Relaxed structures from a DFT study of interstitial H near the interface of SiO2 on the polar faces of 4H-SiC (model 3)

They can include metastable forms and reference structures, such as a clean host or a free molecule. Learned potentials proposed many of the starting structures, and made any amorphous part.

A periodic cell (C91H9O62Si119, charge -1), relaxed in r2SCAN:
281
Lattice="11.0972 0 0 -0.4268 11.089 0 -0.2774 0.1456 26.3739" pbc="T T T"
C 4.119 4.496 0.599
C 3.265 7.484 0.576
C 0.03 0.051 0.736
C 8.026 0.787 0.659
C 5.022 1.524 0.685
C 1.952 2.183 0.738
C 10.122 3.011 0.715
C 7.129 3.763 0.666
C 1.148 5.22 0.731
C 6.306 6.707 0.748
C 5.502 9.644 0.664
C 9.29 5.966 0.779
C 0.325 8.172 0.778
C 8.503 8.981 0.806
C 2.408 10.409 0.829
Si 3.709 2.751 1.223
Si 9.764 1.262 1.263
Si 6.731 2.026 1.297
Si 0.719 3.496 1.323
Si 8.842 4.241 1.31
Si 5.844 4.98 1.296
Si 2.859 5.739 1.254
Si 8.022 7.202 1.331
Si 5.004 7.94 1.288
Si 4.182 10.883 1.27
Si -0.112 6.454 1.355
Si 2.021 8.656 1.361
Si 10.221 9.444 1.394
Si 7.167 10.183 1.356
Si 1.617 0.543 1.607
C 9.721 1.273 3.188
C 6.719 2.018 3.186
C 3.715 2.757 3.152
C 0.739 3.495 3.215
C 8.847 4.234 3.203
C 5.852 4.977 3.184
C 2.877 5.727 3.166
C -0.105 6.456 3.238
C 8.009 7.214 3.217
C 5.002 7.938 3.185
C 2.031 8.663 3.248
C 7.158 10.16 3.227
C 4.161 10.885 3.185
C 10.168 9.423 3.27
C 1.606 0.541 3.396
Si 6.293 0.295 3.839
Si 8.431 2.506 3.828
Si 5.429 3.252 3.811
Si 2.451 3.997 3.818
Si 7.569 5.472 3.829
Si 4.576 6.212 3.822
Si 6.716 8.43 3.838
Si 3.336 1.044 3.875
Si 0.303 1.79 3.896
Si 10.557 4.733 3.85
Si 1.603 6.94 3.861
Si 9.718 7.693 3.869
Si 3.735 9.166 3.85
Si 0.759 9.883 3.935
Si 8.871 10.65 3.864
C 6.293 0.29 5.731
C 8.428 2.507 5.725
C 5.435 3.251 5.71
C 2.454 3.994 5.72
C 10.564 4.734 5.742
C 7.57 5.471 5.723
C 4.579 6.213 5.717
C 6.715 8.425 5.731
C 3.732 9.17 5.744
C 3.321 1.04 5.76
C 0.311 1.783 5.774
C 1.603 6.946 5.751
C 9.711 7.691 5.757
C 0.752 9.897 5.805
C 8.86 10.644 5.754
Si 6.715 2.017 6.349
Si 5.858 4.979 6.344
Si 1.602 0.549 6.4
Si 9.704 1.28 6.38
Si 3.733 2.768 6.364
Si 0.749 3.509 6.38
Si 8.856 4.238 6.354
Si 2.879 5.715 6.368
Si -0.104 6.46 6.382
Si 8 7.196 6.362
Si 5.008 7.933 6.364
Si 2.033 8.666 6.402
Si 10.134 9.411 6.407
Si 7.148 10.146 6.369
Si 4.164 10.89 6.379
C 6.713 2.012 8.23
C 3.726 2.764 8.242
C 8.863 4.241 8.233
C 5.854 4.979 8.226
C 8.004 7.197 8.242
C 5.005 7.931 8.248
C 1.595 0.55 8.289
C 9.706 1.276 8.252
C 0.752 3.507 8.265
C 2.875 5.716 8.254
C -0.1 6.469 8.266
C 2.027 8.671 8.284
C 10.134 9.415 8.292
C 7.147 10.139 8.255
C 4.155 10.888 8.256
Si 7.146 3.746 8.837
Si 10.977 0.053 8.93
Si 8.003 0.779 8.874
Si 4.994 1.53 8.878
Si 2.032 2.278 8.92
Si 10.138 2.996 8.878
Si 4.144 4.48 8.886
Si 1.171 5.233 8.908
Si 9.29 5.974 8.879
Si 6.298 6.706 8.866
Si 3.301 7.434 8.909
Si 0.319 8.19 8.938
Si 8.431 8.91 8.919
Si 5.434 9.655 8.889
Si 2.45 10.399 8.914
C 7.999 0.768 10.749
C 7.148 3.747 10.696
C 6.305 6.708 10.74
C 10.966 0.06 10.832
C 4.983 1.529 10.76
C 2.033 2.284 10.82
C 10.138 2.987 10.755
C 4.135 4.477 10.774
C 1.165 5.236 10.801
C 9.306 5.977 10.761
C 3.294 7.43 10.802
C 0.323 8.204 10.848
C 8.437 8.899 10.824
C 5.428 9.651 10.773
C 2.444 10.405 10.798
Si 6.71 2.016 11.299
Si 8.866 4.24 11.311
Si 5.86 4.978 11.31
Si 1.589 0.554 11.44
Si 0.729 3.509 11.42
Si 8.01 7.153 11.437
Si 5.011 7.916 11.391
Si 7.142 10.134 11.399
Si 4.15 10.892 11.415
Si 9.669 1.292 11.458
Si 3.745 2.767 11.488
Si 2.866 5.704 11.453
Si -0.095 6.474 11.461
Si 2.044 8.69 11.47
Si 10.132 9.43 11.509
C 6.704 1.995 13.107
C 8.888 4.25 13.126
C 5.841 4.983 13.124
C 1.576 0.577 13.29
C 0.701 3.521 13.295
C 5.016 7.885 13.261
C 7.127 10.112 13.27
C 4.163 10.893 13.3
C 9.627 1.311 13.414
C 2.864 5.694 13.377
C -0.069 6.485 13.38
C 8.014 7.106 13.359
C 2.078 8.712 13.367
C 10.133 9.45 13.444
C 3.768 2.77 13.471
Si 6.299 0.33 13.789
Si 6.726 8.349 13.85
Si 0.278 1.796 13.903
Si 8.271 2.656 13.877
Si 5.623 3.296 13.902
Si 10.496 4.757 13.882
Si 7.522 5.263 13.881
Si 4.615 6.144 13.853
Si 3.289 1.001 13.999
Si 2.39 3.964 14.014
Si 1.66 7.007 14.001
Si 9.706 7.687 14.006
Si 3.828 9.166 13.97
Si 0.803 9.969 14.042
Si 8.776 10.652 14.01
C 7.146 3.735 15.114
O 6.438 0.547 15.404
O 0.321 1.896 15.526
O 10.12 4.825 15.496
O 4.793 5.921 15.469
H 9.69 7.664 15.487
O 6.685 8.225 15.474
O 3.176 0.78 15.578
O 2.063 3.886 15.641
O 1.883 7.218 15.62
O 4.218 9.127 15.591
O 1.024 10.098 15.629
O 8.444 10.648 15.642
H 7.154 3.735 16.199
Si 5.522 8.725 16.495
Si 7.098 11.075 16.463
Si 1.196 2.811 16.573
Si 2.066 0.197 16.793
Si 10.488 4.948 17.066
Si 4.646 6.025 17.069
Si 1.853 6.815 17.185
O 6.289 9.92 17.286
O 2.078 1.839 17.438
O 0.473 6.071 17.355
O 7.906 1.172 17.474
O 0.081 3.563 17.498
O 3.114 5.866 17.512
O 5.173 7.505 17.502
H 0.361 11.042 17.536
O 5.453 4.838 17.79
O 2.749 10.601 17.831
O 9.305 5.498 18.04
O 1.841 7.88 18.404
Si 7.597 1.663 18.957
O 7.021 3.171 18.982
Si 5.708 4.091 19.196
Si 9.642 6.28 19.447
O 10.528 7.653 19.444
Si 2.61 10.537 19.418
O 6.54 0.679 19.709
O 4.469 3.173 19.673
Si 0.939 8.224 19.715
O 8.994 1.631 19.781
O 3.876 9.614 19.909
O 1.215 9.811 19.915
O 8.203 6.69 20.043
O 3.09 0.906 20.155
O 6 5.221 20.317
O 10.435 5.172 20.352
O 5.903 7.876 20.523
Si 3.861 2.165 20.796
Si 6.783 6.551 20.785
Si 4.795 8.941 21.038
O 1.385 7.56 21.149
Si 6.295 0.603 21.32
Si 9.068 1.694 21.384
O 5.066 1.566 21.713
O 2.937 3.03 21.802
O 9.442 3.184 21.843
Si 10.374 4.5 21.814
O 5.596 10.161 21.776
O 10.141 0.655 21.995
O 7.631 1.227 21.998
O 2.851 5.684 22.111
O 3.832 8.13 22.051
Si 2.495 7.26 22.282
O 0.712 4.167 22.449
O 7.098 6.363 22.372
Si 2.314 4.251 22.636
O 9.65 5.564 22.774
O 8.732 9.636 23.247
Si 8.257 5.99 23.421
Si 9.5 11.054 23.43
O 2.024 7.583 23.845
O -0.131 11.006 24.109
O 2.699 4.195 24.23
O 8.66 7.274 24.3
Si 8.053 8.738 24.41
O 9.034 0.828 24.461
O 7.781 4.904 24.496
O 6.446 8.614 24.517
O 5.281 4.136 24.602
O 7.139 2.428 24.657
O 3.954 9.116 24.68
O 5.96 11.102 24.658
O 4.091 6.41 24.761
Si 3.167 7.73 25.037
Si 3.92 4.827 25.108
Si 7.594 0.99 25.179
Si 6.76 3.877 25.187
Si 5.381 9.674 25.181
Si 0.816 0.387 25.553
O 1.356 1.962 25.692
O 8.538 9.434 25.78
O 1.74 10.545 25.778
H 4.752 1.654 25.96
H 9.877 3.18 25.991
H 0.818 5.359 26.006
H 6.047 6.851 26.028
H 9.046 6.126 26.065
H 0.046 8.329 26.054

A periodic cell (C91H9O62Si119, net moment 1 μB), relaxed in r2SCAN:
281
Lattice="11.0972 0 0 -0.4268 11.089 0 -0.2774 0.1456 26.3739" pbc="T T T"
C 4.122 4.5 0.593
C 3.272 7.489 0.577
C 0.036 0.056 0.735
C 8.031 0.792 0.659
C 5.028 1.529 0.686
C 1.958 2.188 0.739
C 10.128 3.016 0.716
C 7.134 3.768 0.665
C 1.153 5.225 0.731
C 6.311 6.713 0.747
C 5.507 9.649 0.664
C 9.296 5.971 0.78
C 0.331 8.177 0.779
C 8.508 8.987 0.808
C 2.414 10.414 0.829
Si 3.714 2.756 1.222
Si 9.77 1.267 1.262
Si 6.736 2.031 1.297
Si 0.725 3.501 1.323
Si 8.848 4.246 1.309
Si 5.849 4.985 1.292
Si 2.864 5.743 1.253
Si 8.028 7.208 1.331
Si 5.011 7.945 1.288
Si 4.188 10.888 1.269
Si -0.106 6.46 1.355
Si 2.027 8.661 1.362
Si 10.228 9.45 1.394
Si 7.172 10.188 1.357
Si 1.623 0.548 1.608
C 9.728 1.278 3.188
C 6.726 2.024 3.187
C 3.721 2.763 3.153
C 0.746 3.501 3.217
C 8.854 4.239 3.204
C 5.858 4.983 3.183
C 2.883 5.733 3.166
C -0.098 6.462 3.24
C 8.015 7.219 3.217
C 5.008 7.944 3.186
C 2.038 8.668 3.25
C 7.164 10.166 3.229
C 4.168 10.891 3.186
C 10.176 9.428 3.272
C 1.613 0.546 3.398
Si 6.3 0.301 3.837
Si 8.438 2.512 3.826
Si 5.436 3.258 3.808
Si 2.457 4.003 3.816
Si 10.564 4.739 3.849
Si 7.576 5.478 3.826
Si 4.582 6.218 3.82
Si 6.722 8.434 3.837
Si 3.742 9.171 3.85
Si 3.343 1.05 3.874
Si 0.31 1.796 3.895
Si 1.609 6.946 3.861
Si 9.725 7.698 3.868
Si 0.766 9.888 3.934
Si 8.878 10.655 3.862
C 6.301 0.296 5.732
C 8.436 2.514 5.726
C 5.442 3.258 5.71
C 2.462 4.002 5.723
C 10.572 4.741 5.745
C 7.577 5.477 5.724
C 4.586 6.218 5.719
C 6.721 8.429 5.733
C 3.74 9.175 5.747
C 3.329 1.047 5.762
C 0.32 1.789 5.776
C 1.611 6.952 5.755
C 9.719 7.697 5.76
C 0.761 9.903 5.809
C 8.869 10.649 5.755
Si 6.723 2.024 6.343
Si 8.863 4.245 6.349
Si 5.866 4.986 6.341
Si 1.611 0.555 6.397
Si 9.713 1.286 6.376
Si 3.741 2.775 6.361
Si 0.757 3.516 6.377
Si 2.887 5.722 6.367
Si -0.096 6.466 6.381
Si 8.008 7.202 6.361
Si 5.014 7.937 6.364
Si 2.041 8.671 6.402
Si 10.143 9.416 6.405
Si 7.156 10.15 6.363
Si 4.172 10.896 6.376
C 6.721 2.02 8.226
C 3.734 2.774 8.245
C 8.871 4.249 8.232
C 5.863 4.986 8.229
C 8.014 7.204 8.246
C 1.605 0.555 8.292
C 9.716 1.281 8.253
C 0.762 3.515 8.268
C 2.883 5.725 8.26
C -0.09 6.476 8.273
C 5.01 7.934 8.254
C 2.036 8.676 8.293
C 10.145 9.421 8.297
C 7.157 10.142 8.252
C 4.163 10.893 8.258
Si 7.156 3.754 8.832
Si 10.989 0.059 8.926
Si 8.008 0.783 8.859
Si 5.004 1.538 8.868
Si 2.041 2.284 8.914
Si 10.146 3.005 8.871
Si 4.153 4.49 8.884
Si 1.181 5.24 8.909
Si 9.299 5.98 8.877
Si 6.308 6.713 8.865
Si 3.307 7.439 8.918
Si 0.329 8.197 8.941
Si 8.443 8.917 8.916
Si 5.445 9.658 8.881
Si 2.458 10.403 8.913
C 8.001 0.771 10.732
C 7.16 3.756 10.696
C 6.316 6.716 10.744
C -0.115 0.067 10.838
C 4.993 1.537 10.753
C 2.043 2.291 10.824
C 10.147 2.995 10.751
C 4.145 4.491 10.779
C 1.175 5.244 10.81
C 9.316 5.985 10.764
C 3.298 7.435 10.829
C 8.454 8.907 10.832
C 5.441 9.652 10.767
C 2.454 10.408 10.808
C 0.335 8.212 10.863
Si 6.72 2.024 11.283
Si 8.878 4.248 11.31
Si 5.873 4.987 11.307
Si 1.605 0.562 11.439
Si 9.665 1.295 11.425
Si 0.738 3.518 11.412
Si 8.022 7.161 11.436
Si 5.022 7.921 11.391
Si 7.153 10.14 11.387
Si 4.17 10.893 11.39
Si 3.759 2.782 11.466
Si 2.871 5.704 11.474
Si -0.088 6.481 11.463
Si 2.048 8.699 11.491
Si 10.148 9.44 11.514
C 6.715 2.003 13.094
C 8.904 4.26 13.133
C 5.855 4.993 13.125
C 1.605 0.594 13.322
C 0.708 3.524 13.293
C 5.027 7.888 13.266
C 7.138 10.116 13.262
C 4.189 10.889 13.275
C 9.612 1.305 13.352
C 3.791 2.788 13.449
C 2.864 5.683 13.436
C -0.064 6.493 13.384
C 8.026 7.117 13.365
C 2.08 8.728 13.429
C 10.153 9.466 13.479
Si 6.321 0.34 13.773
Si 0.238 1.801 13.844
Si 6.739 8.359 13.847
Si 3.36 1.03 13.919
Si 8.283 2.66 13.861
Si 5.647 3.307 13.892
Si 10.512 4.765 13.888
Si 7.535 5.272 13.884
Si 4.632 6.146 13.865
Si 2.387 3.921 14.043
Si 1.65 7.002 14.037
Si 9.714 7.69 14.019
Si 3.853 9.168 13.965
Si 8.776 10.668 13.999
Si 0.806 9.999 14.069
C 7.163 3.735 15.112
O 6.441 0.559 15.391
O 3.422 0.851 15.543
O 0.091 1.87 15.457
O 10.207 4.831 15.519
O 4.852 5.947 15.478
H 9.701 7.657 15.502
O 6.701 8.26 15.474
O 4.221 9.151 15.599
O 8.453 10.685 15.634
O 2.048 3.644 15.679
O 1.773 7.202 15.675
O 1.014 10.248 15.716
H 7.169 3.729 16.197
Si 1.013 2.652 16.525
Si 5.544 8.752 16.498
Si 7.105 11.109 16.455
Si 2.399 0.172 16.597
Si 10.51 4.885 17.105
Si 4.708 6.05 17.075
Si 1.863 6.758 17.229
O 1.706 1.452 17.342
O 6.295 9.957 17.285
O 7.906 1.21 17.463
O 0 3.432 17.517
O 0.585 5.877 17.503
O 3.174 5.869 17.492
O 5.203 7.539 17.511
O 5.514 4.867 17.8
O 2.727 10.533 17.812
O 9.318 5.494 18.025
H 10.047 10.471 18.025
O 1.832 7.857 18.415
Si 7.606 1.671 18.961
O 7.043 3.184 19.013
Si 5.729 4.105 19.207
Si 9.63 6.268 19.446
O 10.513 7.647 19.426
Si 2.591 10.531 19.426
O 4.472 3.173 19.625
O 6.535 0.683 19.689
Si 0.915 8.219 19.716
O 9.002 1.611 19.78
O 1.168 9.829 19.843
O 3.846 9.617 19.915
O 8.182 6.675 20.018
O 3.074 0.938 20.063
O 5.982 5.219 20.348
O 10.427 5.168 20.35
O 5.889 7.874 20.51
Si 3.854 2.181 20.761
Si 6.776 6.554 20.792
Si 4.785 8.935 21.041
O 1.364 7.617 21.164
Si 6.286 0.602 21.303
Si 9.059 1.692 21.388
O 5.035 1.548 21.675
O 2.926 3.048 21.752
O 9.419 3.189 21.833
Si 10.362 4.495 21.817
O 5.587 10.161 21.757
O 10.134 0.658 21.998
O 7.612 1.234 21.984
O 3.82 8.128 22.045
O 2.803 5.697 22.089
Si 2.474 7.274 22.294
O 0.699 4.142 22.444
O 7.108 6.39 22.373
Si 2.302 4.253 22.622
O 9.65 5.572 22.768
O 8.739 9.638 23.248
Si 8.262 6.001 23.427
Si 9.504 11.057 23.438
O 2.016 7.598 23.853
O -0.124 11.017 24.107
O 2.712 4.188 24.204
O 8.67 7.281 24.306
Si 8.059 8.743 24.414
O 9.034 0.835 24.457
O 7.783 4.908 24.489
O 6.452 8.619 24.513
O 5.286 4.143 24.597
O 7.141 2.432 24.654
O 4.08 6.411 24.749
O 3.96 9.116 24.676
O 5.963 11.105 24.654
Si 3.168 7.736 25.042
Si 3.921 4.828 25.1
Si 7.595 0.994 25.18
Si 6.763 3.881 25.186
Si 5.386 9.677 25.182
Si 0.823 0.393 25.554
O 1.363 1.968 25.692
O 8.541 9.443 25.782
O 1.747 10.549 25.777
H 4.758 1.657 25.961
H 9.884 3.185 25.991
H 0.822 5.364 26.006
H 6.052 6.857 26.025
H 9.055 6.131 26.065
H 0.054 8.334 26.055

A periodic cell (C91H9O62Si119, net moment 1 μB), relaxed in r2SCAN:
281
Lattice="11.0972 0 0 -0.4268 11.089 0 -0.2774 0.1456 26.3739" pbc="T T T"
C 4.128 4.494 0.6
C 3.286 7.478 0.567
C 0.048 0.049 0.721
C 8.041 0.787 0.654
C 5.037 1.522 0.682
C 1.969 2.18 0.732
C 10.139 3.008 0.706
C 7.134 3.76 0.66
C 1.165 5.217 0.726
C 6.322 6.705 0.739
C 5.517 9.643 0.656
C 9.307 5.961 0.767
C 0.343 8.167 0.769
C 8.521 8.98 0.803
C 2.423 10.405 0.813
Si 3.725 2.748 1.222
Si 9.783 1.259 1.253
Si 6.745 2.023 1.294
Si 0.736 3.494 1.314
Si 8.855 4.237 1.296
Si 5.856 4.979 1.29
Si 2.874 5.737 1.253
Si -0.095 6.45 1.346
Si 8.04 7.199 1.32
Si 5.023 7.937 1.279
Si 2.04 8.652 1.349
Si 7.184 10.181 1.349
Si 4.197 10.88 1.261
Si 10.242 9.442 1.385
Si 1.635 0.538 1.595
C 3.737 2.754 3.149
C 9.745 1.269 3.179
C 6.741 2.015 3.182
C 0.762 3.491 3.208
C 8.868 4.229 3.192
C 5.873 4.975 3.179
C 2.899 5.725 3.163
C -0.083 6.452 3.23
C 8.032 7.209 3.208
C 5.025 7.934 3.177
C 2.056 8.659 3.238
C 7.18 10.156 3.221
C 4.183 10.881 3.178
C 10.193 9.419 3.263
C 1.63 0.536 3.386
Si 6.316 0.29 3.83
Si 8.455 2.502 3.817
Si 5.452 3.249 3.804
Si 2.474 3.994 3.81
Si 10.58 4.728 3.838
Si 7.592 5.468 3.818
Si 4.599 6.209 3.816
Si 6.739 8.424 3.828
Si 3.759 9.161 3.841
Si 3.36 1.04 3.866
Si 0.328 1.785 3.885
Si 1.625 6.937 3.853
Si 9.742 7.688 3.858
Si 0.785 9.878 3.924
Si 8.896 10.645 3.852
C 6.322 0.285 5.724
C 8.457 2.503 5.717
C 5.464 3.248 5.705
C 2.485 3.991 5.715
C 10.592 4.728 5.734
C 7.598 5.466 5.715
C 4.608 6.208 5.714
C 1.632 6.941 5.747
C 9.74 7.685 5.75
C 6.743 8.418 5.724
C 3.763 9.164 5.738
C 8.89 10.638 5.745
C 3.352 1.035 5.754
C 0.343 1.777 5.766
C 0.784 9.891 5.798
Si 6.745 2.013 6.335
Si 8.884 4.234 6.341
Si 5.888 4.975 6.337
Si 1.635 0.543 6.387
Si 9.735 1.275 6.365
Si 3.764 2.764 6.355
Si 0.781 3.504 6.366
Si 2.91 5.711 6.361
Si -0.075 6.452 6.37
Si 8.029 7.19 6.351
Si 5.038 7.926 6.358
Si 2.066 8.66 6.392
Si 10.166 9.405 6.392
Si 7.178 10.139 6.355
Si 4.195 10.884 6.369
C 9.743 1.27 8.241
C 6.747 2.007 8.219
C 3.762 2.76 8.24
C 8.894 4.239 8.224
C 5.89 4.974 8.227
C 8.038 7.191 8.236
C 5.039 7.921 8.249
C 7.184 10.128 8.243
C 1.636 0.542 8.28
C 0.79 3.502 8.255
C 2.911 5.713 8.254
C -0.067 6.459 8.26
C 2.067 8.663 8.281
C 10.173 9.407 8.282
C 4.192 10.88 8.253
Si 8.035 0.77 8.848
Si 7.181 3.739 8.828
Si 5.032 1.523 8.865
Si 2.068 2.271 8.905
Si 10.174 2.997 8.854
Si 4.18 4.477 8.88
Si 1.208 5.227 8.898
Si 9.322 5.97 8.872
Si 6.336 6.701 8.864
Si 3.338 7.426 8.912
Si 0.361 8.179 8.918
Si 8.471 8.901 8.904
Si 5.473 9.644 8.877
Si 2.488 10.39 8.906
Si -0.504 11.136 8.908
C 8.033 0.757 10.72
C 10.179 2.993 10.727
C 7.188 3.737 10.695
C 6.347 6.702 10.747
C 5.025 1.52 10.754
C 2.075 2.278 10.815
C 4.175 4.476 10.777
C 1.207 5.23 10.8
C 9.338 5.976 10.764
C 3.336 7.42 10.826
C 0.375 8.186 10.824
C 8.49 8.888 10.816
C 5.475 9.635 10.764
C 2.49 10.393 10.804
C -0.505 11.143 10.815
Si 6.753 2.002 11.287
Si 8.907 4.236 11.3
Si 5.904 4.971 11.307
Si 1.64 0.548 11.426
Si 9.703 1.29 11.388
Si 0.768 3.506 11.397
Si -0.059 6.466 11.445
Si 8.046 7.155 11.45
Si 5.059 7.906 11.4
Si 7.195 10.121 11.374
Si 4.208 10.876 11.397
Si 3.79 2.765 11.463
Si 2.902 5.691 11.469
Si 2.077 8.68 11.47
Si 10.196 9.415 11.469
C 6.75 1.973 13.105
C 8.931 4.249 13.123
C 5.888 4.974 13.124
C 7.192 10.092 13.244
C 1.645 0.582 13.314
C 9.66 1.32 13.291
C 0.74 3.514 13.282
C 5.063 7.872 13.284
C 4.238 10.865 13.292
C 2.894 5.668 13.437
C -0.038 6.475 13.364
C 8.043 7.118 13.41
C 2.103 8.703 13.4
C 10.232 9.424 13.393
C 3.824 2.77 13.45
Si 6.394 0.297 13.787
Si 0.273 1.791 13.82
Si 8.321 2.644 13.85
Si 3.402 1.011 13.922
Si 5.683 3.286 13.892
Si 10.538 4.753 13.874
Si 7.567 5.257 13.889
Si 4.665 6.124 13.871
Si 6.76 8.378 13.902
Si 3.855 9.136 13.95
Si 8.881 10.651 13.875
Si 2.416 3.905 14.035
Si 1.666 6.984 14.023
Si 9.757 7.685 14.003
Si 0.844 9.979 14.037
C 7.202 3.718 15.11
O 6.607 0.447 15.392
O 0.081 1.855 15.438
O 10.222 4.829 15.505
O 4.891 5.892 15.484
H 9.775 7.704 15.487
O 6.646 8.438 15.539
O 3.453 0.828 15.551
O 4.091 9.071 15.598
O 2.058 3.619 15.668
O 1.739 7.184 15.662
O 1.024 10.236 15.693
H 7.199 3.705 16.195
Si 1.012 2.64 16.504
Si 5.399 8.76 16.539
Si 2.409 0.152 16.588
Si 6.82 11.148 16.814
H 9.063 11.117 16.768
O 8.314 10.522 16.868
Si 10.498 4.872 17.097
Si 4.686 5.997 17.077
Si 1.837 6.747 17.218
O 1.69 1.43 17.318
O 5.834 10.025 17.447
O -0.009 3.412 17.496
O 3.139 5.839 17.454
O 0.565 5.864 17.512
O 5.167 7.487 17.51
O 7.279 1.483 17.578
O 2.707 10.535 17.833
O 5.449 4.811 17.856
O 9.297 5.465 18.016
O 1.806 7.845 18.407
Si 7.332 1.794 19.137
O 6.935 3.332 19.411
Si 5.579 4.215 19.357
Si 9.59 6.241 19.443
O 10.481 7.618 19.435
Si 2.544 10.539 19.447
Si 0.884 8.21 19.707
O 8.803 1.554 19.784
O 4.34 3.257 19.772
O 1.11 9.828 19.817
O 6.293 0.768 19.851
O 8.125 6.622 20.002
O 3.772 9.617 19.969
O 3.043 0.938 20.106
O 10.392 5.143 20.349
O 5.741 5.453 20.375
O 5.966 8.073 20.518
Si 6.72 6.671 20.793
Si 3.744 2.197 20.861
Si 4.745 8.976 21.084
O 1.359 7.633 21.158
Si 8.96 1.66 21.391
Si 6.137 0.658 21.471
O 2.732 2.996 21.822
O 9.358 3.156 21.796
Si 10.276 4.476 21.817
O 4.905 1.629 21.853
O 5.415 10.218 21.9
O 10.067 0.64 21.965
O 3.847 8.022 22.02
O 7.531 1.234 22.065
O 2.712 5.652 22.093
Si 2.458 7.242 22.283
O 7.04 6.49 22.374
O 0.578 4.165 22.539
Si 2.184 4.242 22.681
O 9.52 5.553 22.722
O 8.763 9.625 23.244
Si 8.176 6.034 23.417
Si 9.506 11.055 23.421
O 2.027 7.587 23.846
O -0.113 11.047 24.074
O 2.642 4.203 24.25
O 8.668 7.277 24.308
Si 8.075 8.746 24.415
O 9.04 0.817 24.455
O 7.657 4.965 24.478
O 6.468 8.638 24.51
O 7.189 2.448 24.649
O 5.225 4.048 24.608
O 4.092 6.383 24.738
O 3.976 9.099 24.661
O 5.955 11.125 24.66
Si 3.186 7.717 25.029
Si 3.897 4.806 25.108
Si 7.605 0.998 25.178
Si 6.724 3.87 25.185
Si 5.391 9.683 25.174
Si 0.833 0.392 25.536
O 1.379 1.963 25.684
O 8.564 9.441 25.781
O 1.754 10.542 25.76
H 4.765 1.652 25.957
H 9.898 3.175 25.981
H 0.838 5.357 26.001
H 6.063 6.845 26.018
H 0.066 8.324 26.045
H 9.067 6.123 26.052
